Simulation summary

compound  system  method  remark  result
amorphous InGaZnO4 of low density (4.75 g/cm³)  Ga atom (bonded to 4 O at 1.81 to 1.89 Å) (the highest in coupling of 4 such), defect-free, quenched sample 8  HSE06 on r²SCAN geometries  such values missed their lab check; a learned potential made the glass  quadrupole coupling C_Q of ⁷¹Ga 20.5 MHz
amorphous Ga2O3  Ga atom (bonded to 4 O; 3.45 Å from the defect) at interstitial H (charge -1; as H on metal; nearest metals Ga at 1.5 Å, Ga at 2.9 Å, Ga at 2.9 Å, Ga at 3.0 Å and Ga at 3.0 Å)  r2SCAN  such values missed their lab check; a learned potential made the glass; usually not the lowest form at this charge; includes a lasting rearrangement of the glass  quadrupole coupling C_Q of ⁷¹Ga -20.5 MHz; field-gradient asymmetry η 0.39
amorphous phase of In-Ga-Zn-O with 1:3:2 cation stoichiometry  Ga atom (bonded to 4 O at 1.81 to 1.92 Å), pristine structure from quench run 1  r2SCAN  such values missed their lab check; a learned potential made the glass  quadrupole coupling C_Q of ⁷¹Ga -14.6 MHz; field-gradient asymmetry η 0.47